Simulation summary

## GaSe, sheet, two layers, parallel, Se over Se
rev-vdW-DF2 results
ionization potential (IP): 5.79 eV

## PtSe2, atomically thin sheet
SCAN results
ionization potential (IP): 5.90 eV

## MoSe2, atomically thin sheet, bilayer, parallel stacking, Se over Se
DFT (LDA) results
ionization potential (IP): 5.38 eV

## SnS2, atomically thin sheet, bilayer, 0° twist, S atop Sn
DFT-HSE06 results
ionization potential (IP): 7.33 eV

## ScSbSeTe2, atomically thin sheet
PBE+D3(BJ) results
remark: doubtful
ionization potential (IP): 5.63 eV

## ZnSnTe2, atomically thin sheet, bilayer, 0° twist, Te atop Zn
r2SCAN+D3(BJ) results
remark: doubtful
ionization potential (IP): 5.89 eV

## CoBr2, sheet, two layers, parallel, Br over a deeper Br
HSEsol results
remark: doubtful: the run may have ended in a false, metastable or unconverged electronic or spin state
ionization potential (IP): 7.29 eV

## BiSbTe3, sheet, two layers, turned 180°, Te over a deeper Te
PBE+D3(BJ) results
ionization potential (IP): 4.79 eV

## MoSeTe, atomically thin sheet, 2L, θ = 0°, Se-over-hollow registry
DFT-PBEsol results
remark: doubtful
ionization potential (IP): 4.22 eV

## Bi2Se2Te, atomically thin sheet, bilayer, 0° twist, Se atop Te
PBE+D3(BJ) results
ionization potential (IP): 5.50 eV

## CdCl2, sheet, two layers, parallel, Cl over Cd
DFT-r2SCAN results
ionization potential (IP): 8.34 eV

## GeScSbSe4, sheet
DFT (LDA) results
remark: doubtful
ionization potential (IP): 5.23 eV

## PtO2, atomically thin sheet, bilayer, parallel stacking, O above subsurface O
HSE06@PBE results
ionization potential (IP): 8.11 eV

## InSe, atomically thin sheet
PBE+D3(BJ) results
ionization potential (IP): 5.99 eV

## CdBr2, sheet
DFT-HSE06 results
ionization potential (IP): 8.06 eV

## ZrSeTe, sheet, two layers, parallel, Te over Se
HSEsol results
remark: doubtful
ionization potential (IP): 5.71 eV

## SiSSe, sheet, two layers, turned 180°, Se over Si
DFT (LDA) results
remark: doubtful
ionization potential (IP): 6.03 eV

## InGaS2, sheet, two layers, parallel, S over a hollow
HSE06@PBE results
remark: doubtful
ionization potential (IP): 6.16 eV

## HfSe2, atomically thin sheet
HSE06+D3(BJ)-ATM results
ionization potential (IP): 6.01 eV

## BiSbSe3, atomically thin sheet, bilayer, 180° twist, Se above subsurface Se
r2SCAN+D3(BJ) results
remark: doubtful
ionization potential (IP): 5.56 eV

## WS2, sheet, two layers, parallel, S over W
optB88-vdW results
remark: doubtful
ionization potential (IP): 5.58 eV

## InS, atomically thin sheet, bilayer, 180° twist, S above a hollow site
PBE+D3(BJ) results
ionization potential (IP): 6.07 eV

## SnSSe, atomically thin sheet
optB86b-vdW results
remark: doubtful
ionization potential (IP): 6.13 eV

## PbSe, atomically thin sheet, two monolayers stacked with a 180° twist, lead above lead
rev-vdW-DF2 results
remark: doubtful
ionization potential (IP): 6.19 eV